Pca2_1 Hf0.5Zr0.5O2 (111) slab in vacuum (5 cation layers), P ∥ c, alternating Hf/Zr planes, 3 H2O(ads)/45 Å² on each face by r2SCAN on r2SCAN+rVV10 geometries (remark: the same calculation in r2SCAN+rVV10 missed its lab check; includes the effect of the field from its faces' net charge) => binding energy per adsorbed H2O relative to the pristine film (negative for favorable binding) -1.289 eV
dimerized Si(100) (2×1) fully covered by OH/H pairs, one per dimer, with the OH groups in line along one side of the row, Ga atom (bonded to 3 C, and to O of the surface) of intact adsorbed GaEt3, coverage = 0.85/nm2 by PBEsol ΔSCF on r2SCAN+rVV10 geometries (remark: not checked against measurements) => core-level Ga 2p3/2 binding-energy shift (relative to Ga bonded to 3 C in gaseous GaEt3) -2.15 eV
substitutional nitrogen impurity (N_O) in an amorphous oxide of Ga and Zn in the atomic ratio 1:2, O site originally coordinated by four Zn atoms at 1.96, 1.97, 1.99 and 2.00 Å by DFT (r2SCAN) (remark: a learned potential made the glass; not checked against measurements, and a related check on crystals missed; a single hole may be bound too weakly; one site in one model; the holes would rather be in the valence band) => charge-state transition level (0/1+) under the CBM 1.83 eV, charge-state transition level (0/1+) referenced to the VBM -0.14 eV
α-cristobalite SiO2(101) surface with 4.9 single silanol groups per nm², Si atom (in C4H12NO3Si; bonded to N and 2 C, and to O of the surface) of the adsorbed product of the step O-SiMe2(NMe2)* + O3 → O-SiMe(NMe2)(CH2-OOOH)* (earlier: SiMe2(NMe2)2 binds at O-H and loses NMe2 as HNMe2), coverage = 0.61/nm2 by HSE06 ΔSCF on r2SCAN+rVV10 geometries (remark: its lab check passed, but had no case like this; the product may have lower forms) => Si 2p3/2 binding energy (referenced to the vacuum level of the adsorbate-free surface, calibrated to one measured line) 107.24 eV, binding energy offset of the silicon 2p3/2 photoemission peak from the substrate's own peak -1.45 eV
amorphous indium gallium zinc oxide with an atomic ratio of In:Ga:Zn = 2:1:1, O atom (of a hydroxyl; neighbours Ga at 1.89 Å (which has 4 O), In at 2.22 Å (6 O); H at 0.966 Å; 0.97 Å from the defect) at interstitial H (charge +1; as a hydroxyl; nearest metals Ga at 2.5 Å, In at 2.7 Å, In at 3.0 Å, In at 3.3 Å and Zn at 3.5 Å) by DFT (r2SCAN) (remark: such values missed their lab check; a learned potential made the glass; the sign means little, as η is near 1) => C_Q (e²qQ/h) of ¹⁷O -6.26 MHz, EFG asymmetry parameter η 0.98
decomposition of the NO adsorbate to N and O adatoms on tungsten (110) by r2SCAN+rVV10//rev-vdW-DF2 (remark: the same calculation in rev-vdW-DF2 missed its lab check; the saddle has no imaginary mode on a rigid slab; the saddle is mainly another motion than the bond's breaking) => activation energy (E_a) relative to the adsorbed reactant state 0.00 eV
cubic (B1) AlN with 4.17% cation-site Be and 4.17% anion-site O substitution, fully relaxed Al46Be2N46O2 supercell, one special quasi-random structure by DFT (r2SCAN) (remark: not checked against measurements) => a-axis lattice constant 4.032 Å
amorphous indium gallium zinc oxide with an atomic ratio of In:Ga:Zn = 5:1:3, Ga atom (neighbours O at 1.90, 1.92, 1.96 and 1.99 Å; H at 1.74 Å; nearest metal In at 3.07 Å; 1.74 Å from the defect) at an O vacancy holding one H (charge +1; as H on metal; the missing O was bonded to 3 In and 1 Ga; nearest metals Ga at 1.8 Å, In at 2.2 Å, In at 2.3 Å, In at 2.3 Å and In at 3.4 Å) by HSE06 on r2SCAN geometries (remark: such values missed their lab check; a learned potential made the glass; the sign means little, as η is near 1) => gallium-71 quadrupolar coupling C_Q -23.0 MHz, EFG asymmetry parameter η 0.92
amorphous MoO3 with 4.1 × 10¹⁴ OH/cm² (model of Mo native oxide), reaction O-H* + MoO2Cl2 → O-MoO2Cl* + HCl at a full inhibitor layer of aniline (bound by aniline + OH* → C6H6N* + H2O; 2.7 per nm²), surface cell area 1.46 nm² by r2SCAN+rVV10 (remark: not checked against measurements; from a constrained structure, not a true saddle; one patch of a glass that a learned potential made) => ΔE_TS (vs. separated reactants) -0.02 eV, activation energy from the adsorbed state 0.87 eV, change in transition-state energy on inhibition, inhibited minus uninhibited, most favourable site on each surface -0.05 eV
amorphous HfO2 with 6.7 OH/nm², reaction OH* + FC6H4NH2 → C6H5FN* + H2O, 1.19 nm² surface unit cell, gas-phase pressure of 10 Pa by transition-state theory on HSE06-D3(BJ)//r2SCAN+rVV10 (remark: r2SCAN+rVV10 missed its lab check on sticking probabilities; a lower path may exist; one patch of a glass that a learned potential made) => log10 of the net rate per site in s⁻¹ at 150 °C, ignoring competing reactions -4.0, log10 of the net rate per site in s⁻¹ at 250 °C, ignoring competing reactions -0.5, log10 of the net rate per site in s⁻¹ at 350 °C, ignoring competing reactions 0.2, log10 of the net rate per site in s⁻¹ at 450 °C, ignoring competing reactions 0.5
α-PbO2-type TiO2 with 2 Nd for Ti and 1 O vacancy in 16 formula units, lowest arrangement found, stress-free by HSE06 on r2SCAN+rVV10 geometries (remark: the same calculation in r2SCAN+rVV10 missed its lab check; the rutile cell is partly reconstructed; the rutile cell can't hold a distortion that may lower it; the α-PbO2-type cell is partly reconstructed; these methods wrongly put other TiO2 phases below rutile; the α-PbO2-type cell's phonons weren't tested) => energy difference ΔE relative to the rutile structure -78.2 meV per formula unit
monoclinic (P21/c) Hf0.5Zr0.5O2 with N on 1.56% of the anion sites and F on 1.56% of the anion sites, fully relaxed Hf16Zr16O62NF supercell, one special quasi-random structure by r2SCAN+rVV10 => ⟨ε^S⟩, static relative permittivity 18.3, lowest principal low-frequency permittivity at constant strain, electronic plus ionic 15.2, intermediate principal component of the static permittivity tensor (clamped) 19.2, highest principal static relative permittivity at constant strain 20.6
2,3-dimethyl-1,3-butadiene adsorbed on bare Cu(111), coverage 1.14 per nm², intact by rev-vdW-DF2 => shortest C(adsorbate)-Cu(surface) bond length 2.18 Å
bare Ru(0001), reaction Hf(NO3)4 → HfN4O12* (with its ring open) at a full inhibitor layer of acetic acid (bound by AcOH → C2H3O2* + ½ H2; 7.6 per nm²), less one molecule per cell,, 1.57 nm² cell, gas at 10 Pa by transition-state theory on rev-vdW-DF2//r2SCAN+rVV10 (remark: not checked against measurements; from a constrained structure, not a true saddle; the top may be a constrained point on the way into the layer; with estimated vibrations) => log k_b (base 10, backward reaction, s⁻¹) at 250 °C -3.4, log10 of the reaction probability at 250 °C -5.6
the gas-phase dissociative ionization e⁻ + MnI(CO)3 → MnI(CO)2 + CO⁺ + 2 e⁻ by ωB97M-V//ωB97X-D3(BJ) (remark: not checked against measurements; a ground state's spin is unsure) => thermodynamic threshold (T = 0 K) 14.72 eV
gas-phase dissociation Al(OMe)3 → Al(OMe)2 + OCH3 by r2SCAN-D4//ωB97X-D3(BJ) (remark: not checked against measurements) => bond strength (BDE, 0 K) 4.58 eV
*MoO2Br2 → *MoO2Br + *Br on Mo(110) predosed with bromine to 3.6 atoms nm⁻², supercell area of 1.12 nm² by optB88-vdW//rev-vdW-DF2 (remark: the same calculation in rev-vdW-DF2 missed its lab check on clean surfaces' barriers; the saddle has no imaginary mode on a rigid slab; the layer rearranges into a higher form than its reference, and a lower one may exist) => energy of the activated complex relative to the reactant in the gas phase -4.50 eV, E_TS(covered) − E_TS(clean), both relative to the gas phase 0.62 eV
an isolated pair of neutral Be and Ta atoms, lowest electronic state found, positive if the Ta end is positive by scalar-relativistic r2SCAN => dipole moment with the atoms 1 Å apart 3.11 D, dipole moment with the atoms 1.1 Å apart 3.06 D, dipole moment with the atoms 1.2 Å apart 2.85 D, dipole moment with the atoms 1.3 Å apart 2.47 D, dipole moment with the atoms 1.4 Å apart 1.20 D, dipole moment with the atoms 1.5 Å apart 1.57 D
Al substituting for Rh at the asymmetric 52.2° grain boundary (3 -4 0)/(2 -11 10) (Σ75) in CsCl-type RhAl, lowest arrangement found, 3.01 antisite atoms per nm² by LAK + Landauer transport (remark: the same calculation in r2SCAN missed its lab check on pure metals' clean boundaries; includes any change in the boundary's own structure) => segregation-induced change in GB specific resistance -0.66 fΩ m²
the reaction H2* → 2 H* on Rh(111) precovered with 1.3 (Cp) per nm², 1.57 nm² cell by harmonic transition-state theory on r2SCAN+rVV10//rev-vdW-DF2 (remark: the same calculation in rev-vdW-DF2 missed its lab check on clean surfaces' barriers; the slab's lower magnetic state isn't used) => log10 of the backward rate constant in site⁻¹ s⁻¹ at 300 °C and unit coverages 7.6, log10 of the reactive sticking coefficient at 300 °C, neglecting site blocking by the layer 0.0
N occupying the oxygen site in a-InGaZnO4, 0 charge state, N coordinated to one Ga at 1.90 Å and two In at 2.16 and 2.19 Å by DFT (r2SCAN) (remark: a learned potential made the glass) => net charge on that N (Bader partitioning) -1.09 e
gas-phase ion-pair formation e⁻ + ZnH(OiPr) → ZnH⁻ + OiPr⁺ (rearranged) + e⁻ by r2SCAN-D4//ωB97X-D3(BJ) (remark: not checked against measurements) => thermodynamic threshold (T = 0 K) 8.57 eV
the aqueous equilibrium [NbO(OH)3(H2O)2] + C2H5NO2 ⇌ [NbO(C2H4NO2)(OH)2(H2O)] + 2 H2O, ligand, in any protonation state: glycinate by ωB97M-V/C-PCM//B3LYP-D4 with no outer waters (remark: not checked against measurements, and ωB97M-V/SMD's mean absolute error on binding constants is 8.1 log units) => common logarithm of the reaction equilibrium constant at 25 °C 10.1
an N dangling bond (backed by two Si) near the interface of Si3N4 on the polar faces of Al0.25Ga0.75N, 3.3 Å into the amorphous Si3N4 from interface 2, the N face, (000-1), of Al0.25Ga0.75N against Si3N4, total charge 0, reaction: N• + H2 → N-H + H by LC-ωPBE (remark: one path at one site in one model; the released atom ends up bonded, not free; an end point may not be fully relaxed; more than one step, with one saddle converged; not checked against measurements) => E_TS relative to neutral DB + H2(g) 1.15 eV